First-principles data

With GGA-PBEsol, we obtain for Y2ZrIr3 [P4/mmm] (+1% biaxial strain in the (001) plane) a ⟨σ∥⟩ (tension positive) of 2.287 GPa.